DFT results

[HSE] RhPt3 (space group I4/mmm) (remark: doubtful: it includes the strain energy of another functional's geometry): enthalpy of formation = 0.0 eV per atom
[mBEEF] K₂CdSnS₄ (potassium cadmium tin sulfide) (space group C2), (1 0 0) surface plane, slab thickness = 10.6 Å: EA = 3.7 eV
[GGA-PBEsol] intermetallic Ru₂CoNi₂Al₅ (space group P4/mmm), (1 1 0) surface plane, slab thickness = 8.3 Å: total magnetic moment per atom = 0.0 μB/atom
[mTASK] InGaAl₂P₄ (indium gallium aluminum phosphide) (space group I-42m), (1 0 0) surface plane, slab thickness = 13.9 Å: EA = 3.5 eV